Computed values

Q: What does ωB97M-V//r2SCAN+rVV10 give for the reaction MoOF4 → MoOF3* + F* at a full inhibitor layer of (dimethylamino)trimethylsilane (bound by SiMe3(NMe2) + H* → SiC3H9* + C2H7N; 2.8 per nm²), less one molecule per cell, on amorphous SiO₂ surface bearing 4.1 OH groups per nm² (1.45 nm² supercell) (remark: not checked against measurements; an unconfirmed saddle; one patch of a glass that a learned potential made; the slab has a lower form)?
A: The ΔETS (vs. separated reactants) is 0.09 eV, the surface reaction barrier starting from the adsorbed state is 0.91 eV and the increase in TS energy caused by the inhibitor, relative to the uninhibited surface, each at its best site is 0.32 eV.